DFT results

TASK run on rocksalt cadmium(II) selenide finished: computed band-gap energy = 0.57 eV [experimental value: CdSe (hexagonal, P63mc): band gap = 1.74 eV]
HSE06 run on BiRb2KF6 (space group #146) finished: computed band-gap energy = 6.20 eV
PBEsol+D3(BJ)-ATM run on MgRbH2F (space group #123) finished: atomic volume = 13.0 Å³/atom
HSE06 run on VNb2Zr2N5 (space group #156) finished: N(E) within ~0.2 eV of EF = 0.279 states/eV per atom
PBEsol+DMFT run on TaIrCoAl (space group R3m), -3% biaxial strain in the (110) plane, other dimensions held finished: computed band-gap energy = 0.00 eV
HSE06+D3(BJ) run on PtSnTiS6 (space group #146), -2.4% equibiaxial strain in (0001) finished: atomic volume = 19.1 Å³/atom
PBEsol run on Ni2NbSi2 (space group #139) finished: intrinsic resistivity at 300 K = 28.0 μΩ-cm
PBEsol run on barium silicide (space group #191) finished: lowest q = 0 optical phonon frequency ν_opt (minus sign if imaginary) = -84.15 1/cm